Computed values

Calculations on the point defect Mo$_\text{In}$ in cubic In$_2$O$_3$ (charge +1, spin 1, on the In site with 6 O at a mean 2.19 Å, about C2 symmetry, nucleus: In with 6 O at 2.13 to 2.28 Å, 3.85 Å from the atom with the most spin, mean of 2 alike) with PBEsol on HSE06 geometries yield a quadrupole coupling eQVzz/h of ¹¹⁵In of 182 MHz and a net spin on the atom (in its Voronoi cell) of 0.002 electrons.